amorphous Si₃N₄ film surface with NH₂ and NH site densities of 4.3 and 4.3 nm⁻², respectively, reaction C2H7ClNSi* + H* → C2H8ClNSi at a full inhibitor layer of dichlorodimethylsilane (bound by SiMe2Cl2 + H* → SiC2H6Cl* + HCl; 2.6 per nm²), slab cell with a surface area of 1.16 nm² by transition-state theory on HSE06-D3(BJ)//r²SCAN+rVV10 (remark: r2SCAN+rVV10 missed its lab check on layers' densities and losses; its edge-sharing tetrahedra may be unusually reactive; one patch of a glass that a learned potential made; the products lie above the transition state; the slab has a lower form) → k_B T² d ln k_fwd/dT at 250 °C 2.31 eV, common logarithm of the forward-reaction rate coefficient in s⁻¹ at 250 °C -9.1
Rh(211): cyclo[CH₂CH₂CH₂CH₂CH₂CH₂CH₂CH₂]* → cyclo[CH₂CH₂CH₂CH₂CH₂CH₂CH₂CH]* + H* by rev-vdW-DF2 → r(C···H) of the scissile bond in the transition structure 1.63 angstrom, magnitude of the TS imaginary frequency with the slab atoms held fixed 620 cm-1, Bader charge on the adsorbate in the transition state (net) -0.03 e, ZPE correction to E_a,fwd -0.16 eV
fully strained (unrelaxed in-plane) epitaxial Ru layer on Ag(110) by PBEsol (remark: the same calculation in r2SCAN+rVV10 missed its lab check on wetting; two layers have merged into one denser, buckled layer) → ΔE_f (ML 3) per atom vs. unstrained bulk metal 0.38 eV
the gas-phase abstraction MoOCl3 + H → MoOCl2 + HCl by ωB97M-V//ωB97X-D3(BJ) (remark: this method missed its lab check on transition metals' reaction enthalpies) → reaction enthalpy ΔH_r (298 K) -118.6 kJ mol⁻¹, Δ_rG(100 °C, 1 bar) -131.6 kJ mol⁻¹, Δ_rG(200 °C, 1 bar) -135.1 kJ mol⁻¹, Δ_rG(300 °C, 1 bar) -138.4 kJ mol⁻¹, Δ_rG(400 °C, 1 bar) -141.4 kJ mol⁻¹
bare TiN(100), reaction HfCp(NMe2)3 → Hf(C5H5)(NMe2)2* + NMe2* (HfCp(NMe2)3 = (cyclopentadienyl)tris(dimethylamido)hafnium), 1.16 nm² cell, gas at 10 Pa by transition-state theory on r²SCAN+rVV10 (remark: this method missed its lab check on sticking probabilities; a higher saddle may lie on the way; crowded by its periodic images; the product can fall back, so it assumes a further step that takes 1 s) → log10 of the site-normalized net reaction rate in s⁻¹ at 150 °C, with competing channels neglected 2.2, log10 of the site-normalized net reaction rate in s⁻¹ at 250 °C, with competing channels neglected 2.0, log10 of the site-normalized net reaction rate in s⁻¹ at 350 °C, with competing channels neglected -1.2, log10 of the site-normalized net reaction rate in s⁻¹ at 450 °C, with competing channels neglected -3.7
ScRuSi [Pnma], (001) top surface, current in that plane and perpendicular to [010], single crystal with fully diffuse surfaces by r²SCAN + a Boltzmann size-effect model (remark: not checked against measurements; its bulk resistivity comes from a calculation that missed its lab check) → resistivity of a 5 nm wide square wire at 295 K 186 μΩ-cm, resistivity of a 10 nm wide square wire at 295 K 158 μΩ-cm, resistivity of a 20 nm wide square wire at 295 K 144 μΩ-cm
polar orthorhombic (Pca21) HfO2, (101) film at -3% biaxial strain by r²SCAN+rVV10 → mass per unit volume 10.925 g/cc, effective frequency of the polar phonons 328 cm-1
H atom in an interstitial position near the boundary between monoclinic HfO₂(001) and amorphous SiO₂, at a depth of 4.7 Å from interface 1 in m-HfO₂, coordination 1 O at q = +1, 3 Hf at q = -1 by r2SCAN (remark: one site in one model; shallow levels aren't counted) → lowest-energy charge state with the Fermi level at the valence-band maximum of monoclinic HfO₂ 1 e, equilibrium charge state q for E_F at the monoclinic HfO₂ CBM -1 e